DFT results

r²SCAN+rVV10 predicts that the reaction NH3(g) → NH2* + H* (dissociative adsorption; NH2 goes to the Si adatom and H to the Si rest atom) at an adatom and the nearest rest atom (bare Si and bare Si) on clean Si(111)-2×2 with adatoms (1.54 nm² cell) (remark: its k-points omit Γ, so the gap may be too wide) has a calculated thin-slab Eg including surface states prior to reaction of 0.79 eV, a calculated E_LUMO − E_HOMO of the thin slab in the TS configuration (surface states counted) of 0.72 eV and a calculated gap between the highest occupied and lowest unoccupied levels of the thin slab bearing the adsorbed products (surface states included) of 0.72 eV. HSE06-D3(BJ)//r²SCAN+rVV10 gives the etch step (*N)2SiF2 + HCl(g) → (*N)SiClF2 + *NH (HCl breaking the Si-N back bond; once the site has reacted with 1 HF; the site also has a dative bond to *NH) on amorphous Si3N4 with 4.3 NH2 and 4.3 NH per nm² (at the Si that starts bonded to F at 1.64, F at 1.68, N at 1.86, N at 1.96 and N at 1.97 Å, whose 1.86 Å bond breaks, 1.16 nm² cell) (remark: one patch of a glass that a learned potential made; one site of one small amorphous model; the surface is metastable, as it has a lower form) a calculated Eg of the thin slab before reaction, surface states included of 4.63 eV, a slab HOMO energy vs. vacuum before the reaction step of -5.87 eV and a vacuum-aligned LUMO level of the starting slab of -1.24 eV. HSE06-D3(BJ)//r²SCAN+rVV10 gives the etch step (*O)Si(OH)3 + HF(g) → *OH + SiF(OH)3(g) (HF breaking the last Si-O back bond; once the site has reacted with 2 H2O) on α-cristobalite SiO2(101) with 4.9 single silanols per nm² (1.63 nm² cell) a calculated Eg of the thin slab before reaction, surface states included of 7.71 eV, a slab HOMO energy vs. vacuum before the reaction step of -9.18 eV, a vacuum-aligned LUMO level of the starting slab of -1.47 eV, a calculated thin-slab energy gap at the reaction saddle point, taking surface states into account of 7.51 eV, a calculated electronic gap of the thin product slab (surface states included, no gas-phase products present) of 7.45 eV and a top of the slab's occupied states relative to vacuum at the end of the step, with any evolved gas removed of -8.79 eV. HSE06-D3(BJ)//r²SCAN+rVV10 gives the etch step (*Ge)3GeH + H2O(g) → (*Ge)3Ge(OH) + H2(g) (H2O replacing H) on hydrogen-terminated germanium (111) with one Ge-H bond per top-layer atom (computational cell spanning 1.25 nm² in the surface plane) (remark: its k-points omit Γ, so the gap may be too wide) a calculated Eg of the thin slab before reaction, surface states included of 1.82 eV, a slab HOMO energy vs. vacuum before the reaction step of -4.88 eV, a vacuum-aligned LUMO level of the starting slab of -3.06 eV, a calculated thin-slab energy gap at the reaction saddle point, taking surface states into account of 1.82 eV, a calculated electronic gap of the thin product slab (surface states included, no gas-phase products present) of 1.82 eV and a top of the slab's occupied states relative to vacuum at the end of the step, with any evolved gas removed of -4.94 eV.